Calculated properties

Cs2U2S5 in No. 64 by r2SCAN+rVV10 → separation of the two highest valence bands in the VBM spin channel 0.05 eV
MnGa2S4 in No. 6 by DFT (r2SCAN) → separation of the two highest valence bands in the VBM spin channel 0.76 eV